Computed values

Formula, Space group, Method, Result
tetragonal V-Ni compound VNi, "P4/mmm, No. 123", DFT (PBEsol), mean atomic volume 11.5 Å³/atom
VCr3B2, Fmm2, hybrid DFT (HSE06), calculated E_gap 0.00 eV
hexagonal lithium barium silver arsenide LiBa₂AgAs₂, "P-6m2, No. 187", DFT (PBEsol), E_f -0.91 eV per atom
trigonal BeSrSbH, "P3m1, No. 156", hybrid DFT (HSE06), calculated direct band gap 2.762 eV